- SiO2 in P3121, α-quartz structure, in biaxial tension in (10-10), equal strains in the plane, free along its normal: r2SCAN (remark: on a k-mesh that may miss the band edges) calculated band-gap energy under 6% equibiaxial strain 6.00 eV, calculated band-gap energy under 6.2% equibiaxial strain 5.96 eV, calculated band-gap energy under 6.5% equibiaxial strain 5.93 eV, calculated band-gap energy under 7% equibiaxial strain 5.87 eV, calculated band-gap energy under 8% equibiaxial strain 5.72 eV, calculated band-gap energy under 10% equibiaxial strain 5.38 eV